Calculated properties

r2SCAN ΔSCF on r2SCAN+rVV10 geometries predicts that a C atom (in a molecule with no bond to the surface; bonded to H, 2 C and Ru; one of 10 alike) of intact adsorbed RuCp2 on surface-hydroxylated (0001) α-Al₂O₃ (areal density of bridging OH = 15.3 nm⁻²) (coverage 0.73 × 10¹⁴ cm⁻²) (remark: not checked against measurements) has a core-level C 1s binding-energy shift (relative to C bonded to H, 2 C and Ru in gaseous RuCp2) of -0.87 eV, an initial-state part of the C 1s shift (relative to C bonded to H, 2 C and Ru in gaseous RuCp2) of -0.19 eV and a final-state (screening) part of the C 1s shift (relative to C bonded to H, 2 C and Ru in gaseous RuCp2) of -0.68 eV. HSE06 ΔSCF on r2SCAN+rVV10 geometries gives a C atom (in a molecule with no bond to the surface; bonded to 3 H and N; one of 8 alike) of intact adsorbed Mo(NMe2)4 on (101) surface of α-cristobalite SiO₂ with a single-silanol density of 4.9 nm⁻² (coverage 0.61 × 10¹⁴ cm⁻²) (remark: not checked against measurements) a C 1s chemical shift of binding energy relative to C bonded to 3 H and N in free-molecule Mo(NMe2)4 of 0.08 eV. r2SCAN ΔSCF on r2SCAN+rVV10 geometries gives a C atom (in C9H17N2Zr; bonded to 3 H and N; C-N 1.47 Å) of the adsorbed product of the step O-H* + ZrCp(NMe2)3 → O-Zr(C5H5)(NMe2)2* + HNMe2 on am-HfO₂ with a surface OH concentration of 6.7 per nm² (coverage 0.84 × 10¹⁴ cm⁻²) (remark: not checked against measurements; one small patch, and a learned potential made the glass; the product may have lower forms) a C 1s core-level shift (CLS) referenced to C with 3 H and one N as bonded neighbors in an isolated ZrCp(NMe2)3 molecule of -0.73 eV, an initial-state part of the C 1s shift (relative to C bonded to 3 H and N in gaseous ZrCp(NMe2)3) of 0.41 eV and a final-state C 1s core-level shift contribution relative to the C bonded to 3 H and N in free ZrCp(NMe2)3 molecules of -1.14 eV. PBEsol ΔSCF on r2SCAN+rVV10 geometries predicts that a C atom (in C7H9; bonded to 2 H and 2 C) of the adsorbed product of the step Ru(EtCp)2 → Ru(EtCp)* + EtCp* on clean Ru(0001) (coverage 0.99 × 10¹⁴ cm⁻²) (remark: not checked against measurements; the product may have lower forms) has a core-level C 1s binding-energy shift (relative to C bonded to 2 H and 2 C in gaseous Ru(EtCp)2, after adding the adsorbate-free surface's work function) of -0.20 eV. r2SCAN ΔSCF on HSE06 geometries predicts that a C atom (bonded to 4 Si at 1.85 to 2.14 Å; 3.0 Å from the defect's centre; 3.8 Å into the 4H-SiC from the interface) at a C vacancy (charge -2; 5.6 Å into the 4H-SiC from the interface) in a stack of SiO2 on 4H-SiC(1-100) (remark: atoms' shifts narrowly missed their lab check; one small model of the interface) has a C 1s core-level shift (CLS) referenced to the average binding energy inside the 4H-SiC with the defect absent of -1.38 eV.